DFT results

the reaction RuH2(PF3)4(g) + 4 N2O(g) → Ru(s) + 4 POF3(g) + H2(g) + 4 N2(g) was studied in ωB97M(2) with measured sublimation enthalpies (remark: the same calculation in ωB97M-V missed its lab check), where its enthalpy of reaction at 298 K equals -12.80 eV.

Within HSE06 (relaxed in HSE06), a-InGaZnO (In:Ga:Zn = 4:1:1) with one O atom replaced by Cl (O site with original O–In bond lengths of 2.12, 2.15, 2.17 and 2.20 Å, E_F at the CBM, referenced to ½Cl2 and ½O2) (remark: a learned potential made the glass; not checked against measurements; one site in one model) is found to have an energy of formation for charge state +1 of 2.05 eV.

Within rev-vdW-DF2, CCCC on the (321) surface of molybdenum is found to have a nearest-neighbour C_ads–Mo_surf distance of 2.11 Å and a largest C-C bond length inside the adsorbate of 1.47 Å.

An inhibitor layer of aniline (bound by aniline → aniline*) on clean iridium (111) surface (1.59 nm² supercell, coverage of 0.6 molecules/nm²) was studied in r2SCAN+rVV10, where its surface work function equals 4.42 eV.

Within ωB97M-V//r2SCAN+rVV10, the reaction SiH2Cl2(g) → SiH2Cl* + Cl* (dissociative adsorption) at the two atoms of one dimer (bare Si and bare Si) on (001)-(2×1) surface of Si0.5Ge0.5 strained to silicon (−2.0%), hydrogen-terminated away from the reaction site (in-plane supercell area 2.36 nm²) (remark: not checked against measurements; one random arrangement of the alloy) is found to have an E_ads before reaction (negative = bound) of -0.53 eV and a reaction energy from separated reactants to product of -2.49 eV.

anatase TiO2 ((100) film at 0% biaxial strain, space group I41/amd, the ideal anatase cell's axes) was studied in DFT-PBEsol (remark: not checked against measurements), where its lattice parameter a equals 3.770 Å, its b lattice parameter equals 3.770 Å, its lattice parameter c equals 9.553 Å and its V/Z equals 33.94 Å³.

An O atom (bonded to 1 In, 2 Ga and 1 Zn; 3.07 Å from the defect) at interstitial H (charge -1; as a hydroxyl; nearest metals Zn at 2.5 Å, In at 2.7 Å, In at 2.9 Å, Zn at 3.0 Å and In at 3.4 Å) in low-density amorphous InGaZnO4 (5.24 g/cm³) was studied in DFT-r2SCAN (remark: not checked against measurements; a learned potential made the glass; the structure isn't a minimum in HSE06; it may ionize in a larger cell; metals trap two of the electrons, and in HSE06 such forms are almost never as stable as charge +1; without the cell's charged background, about 0.2 eV higher per unit of positive charge; with the core hole its sign may differ), where its ΔE_B(O 1s, initial state) with respect to the pristine-film O average equals 0.49 eV and its initial-state oxygen 1s core-electron binding energy minus that of the same atom without the defect equals -0.22 eV.

SiH3Cl adsorbed on Cl/Si(100)-(2×1) at one Cl per dimer atom (in-plane cell area 1.18 nm²) was studied in r2SCAN+rVV10, where its change in surface dipole moment per simulation cell upon adsorption (positive when its positive end faces outward) equals -0.02 e Å, its zero-point energy correction to the adsorption energy equals 0.02 eV and its harmonic adsorption entropy at 250 °C and 1 bar equals -124 J/(mol K).

Within DFT-r2SCAN, wurtzite GaN with 4.17% Sc on the cation sublattice (stress-free, single Ga46Sc2N48 special quasirandom structure, lowest-barrier path found without constraints for polarization reversal in 48 formula units) (remark: not checked against measurements) is found to have a ferroelectric switching barrier of 110.1 meV per formula unit.

Within DFT-HSE06, interstitial oxygen near the interface between amorphous HfO2 and the underlying amorphous InGaZnO4 (1.8 Å into the amorphous HfO2 from interface 1, bonded to 3 Hf at charge +2, bonded to 1 Ga + 2 Hf + 1 In at charge -2) (remark: one site in one model; a metastable level; the defect moves or rebonds away from this site; this method missed its lab check) is found to have a (+1/0) charge transition level above the VBM of amorphous InGaZnO4 of 1.12 eV, an E_CBM(a-InGaZnO4) − ε(+1/0) of 1.51 eV, a (+1/0) charge transition level above the VBM of amorphous HfO2 of 0.81 eV and an E_CBM(a-HfO2) − ε(+1/0) of 4.75 eV.

Within DFT-HSE06, the P21/c monoclinic phase of HfO2 with Y dopants on 6.25% of cation sites and Ta co-dopants on 6.25% (relaxed lattice parameters and positions (zero stress), one Hf28Y2Ta2O64 SQS, no configurational averaging) (remark: not checked against measurements) is found to have a shortest lattice parameter of the pseudocubic cell of 5.137 Å, an intermediate pseudo-cubic cell parameter of 5.182 Å and a longest pseudocubic axis of 5.311 Å.

Within r2SCAN ΔSCF on r2SCAN+rVV10 geometries, a Si atom (in C4H11NSi; bonded to 2 C and N, and to N of the surface) of reacted SiMe3(NMe2) (split into C4H11NSi (on N and Si), H (on N) and CH3 (on Si)) on β-Si3N4 (0001) surface without adsorbates (0.67 nm⁻² coverage) (remark: not checked against measurements; the surface is metastable, as it has a lower form; other products may be lower) is found to have a Si 2p3/2 core-level shift (CLS) referenced to Si with one N and 3 C neighbors in the free SiMe3(NMe2) molecule of 1.93 eV, an initial-state part of the Si 2p3/2 shift (relative to Si bonded to N and 3 C in gaseous SiMe3(NMe2)) of 3.34 eV and a final-state (screening) part of the Si 2p3/2 shift (relative to Si bonded to N and 3 C in gaseous SiMe3(NMe2)) of -1.41 eV.